Calculated properties

gaseous WCp(CO), name: carbonyl(cyclopentadienyl)tungsten | G0W0@ωB97X-D3(BJ)//ωB97X-D3(BJ) (remark: not checked against measurements; a ground state's spin is unsure) | EB of occupied level 19 (numbered from the HOMO, degenerate levels grouped) 33.2 eV